{"compound": "tantalum molybdenum nitride Ta3MoN2", "space_group": "P3m1", "method": "r2SCAN+rVV10", "mean density of states in a window of roughly ±0.2 eV centred on E_F [states/eV per atom]": 0.495}
{"compound": "ordered ZnS0.75Te0.25", "space_group": "R3m", "system": "at 2 GPa", "method": "PBEsol", "cell volume per atom [Å3/atom]": 20.7}
{"compound": "Cd2Zn3S2Te3", "space_group": "R3m", "system": "-1% biaxial strain in the (0001) plane", "method": "Stillinger-Weber (force field)", "E_strained − E_unstrained [meV/atom]": 2.184, "average in-plane stress (σ_xx + σ_yy)/2 (tensile > 0) [GPa]": -1.352}
{"compound": "Fe2Rh8Zn2SnPb3", "space_group": "I4/mmm", "method": "PBEsol", "length of lattice vector a [Å]": 5.942, "cell length c [Å]": 13.83, "ρ [g/cm^3]": 12.28, "average distance from each atom to its closest neighbor [Å]": 2.703, "shortest bond length from Pb to its first coordination sphere [Å]": 2.728, "d_max from Pb to its first coordination shell [Å]": 2.971}
{"compound": "Rb2K2MgBi2", "space_group": "R-3m", "method": "MACE-MPA-0 (machine-learned potential)", "lowest zone-center optical phonon frequency (negative if imaginary) [1/cm]": 21.02}
{"compound": "B1 ZnO", "system": "-1.5% uniaxial strain along [111]", "method": "HSE06", "remark": "doubtful", "directionally averaged hole effective mass (harmonic mean) [m₀]": 0.743, "measured": "unstrained ZnO (wurtzite, P63mc): hole mass 0.59 m_e"}
{"compound": "Ti2V2C3", "space_group": "R-3m", "method": "r2SCAN", "ρ [g/cm^3]": 5.205, "average distance from each atom to its closest neighbor [Å]": 2.061, "length of lattice vector a [Å]": 3.016, "cell length c [Å]": 28.39, "avg. NN distance at the V site (6 neighbors) [Å]": 2.107}
{"compound": "CdZnO2", "space_group": "I41/amd", "system": "at 2.5 GPa", "method": "PET-MAD-S 1.6 (machine-learned potential)", "cell volume per atom [Å3/atom]": 11.3}
{"compound": "Li2CaAsP", "space_group": "Cm", "method": "r2SCAN", "ρ [g/cm^3]": 2.943, "average distance from each atom to its closest neighbor [Å]": 2.569, "length of lattice vector a [Å]": 10.62, "unit-cell parameter b [Å]": 5.824, "cell length c [Å]": 10.23, "β (conventional cell) [degrees]": 121.1}
{"compound": "plutonium ruthenium boride PuRuB4", "space_group": "Cmmm", "system": "+2% uniaxial strain along [010]", "method": "PET-OMat-S (machine-learned potential)", "remark": "not the ground state", "cell volume per atom [Å3/atom]": 10.3}
{"compound": "cinnabar CdTe", "system": "+2.4% shear strain between [11-20] and [0001]", "method": "PBEsol", "50th-percentile optical transition energy [eV]": 3.198, "E_strained − E_unstrained [meV/atom]": 1.051, "shear stress [GPa]": 0.475}
{"compound": "Sn2CoN2", "space_group": "I4/mmm", "method": "r2SCAN", "mean density of states in a window of roughly ±0.2 eV centred on E_F [states/eV per atom]": 0.476, "electron spin polarization in an energy window around E_F [%]": -33.40}
{"compound": "intermetallic EuCa6", "space_group": "R-3", "system": "+2.4% biaxial strain in the (0001) plane, other dimensions held", "method": "HSE06", "theoretical band gap E_g [eV]": 0.00}
{"compound": "Mo4Cr3WMn4Ga4", "space_group": "P-43m", "method": "r2SCAN", "remark": "doubtful", "mean density of states in a window of roughly ±0.4 eV centred on E_F [states/eV per atom]": 0.623, "electron spin polarization in an energy window around E_F [%]": 23.59, "maximum local spin moment [μB]": 3.491}
{"compound": "VMo2Si3C6", "space_group": "P3m1", "system": "+2% uniaxial strain along [1-100]", "method": "HSE06", "mean density of states in a window of roughly ±0.4 eV centred on E_F [states/eV per atom]": 0.200}
{"compound": "CeLi2In", "space_group": "P4/mmm", "method": "PBEsol", "cell volume per atom [Å3/atom]": 20.3}